Simulation summary

We ran DD-PBE0 on HSE06 geometries on an interstitial iron atom (Feᵢ) in alpha-Al₂O₃ (R3̄c) (charge -1, spin 1/2, about C1 symmetry, nucleus: Al with 4 O at 1.78 to 2.20 Å and 1 Fe at 2.14 Å, 2.14 Å from the atom with the most spin) (remark: this charge is never the stable one; the isotropic part lacks core polarization) and found that its isotropic ²⁷Al hyperfine coupling a is -367 MHz and its axial ²⁷Al hyperfine coupling b (A∥ = a + 2b) is -8.64 MHz.

When the vacancy–oxygen complex (VAl–ON) in wurtzite AlN (charge 0, spin 1, about Cs symmetry, nucleus: Al with 4 N at 1.88 to 1.89 Å, 1.88 Å from the atom with the most spin, mean of 2 alike) is calculated with r²SCAN on HSE06 geometries (remark: the isotropic part lacks core polarization), the isotropic ²⁷Al hyperfine coupling a is -11.8 MHz and the axial ²⁷Al hyperfine coupling b (A∥ = a + 2b) is 0.68 MHz.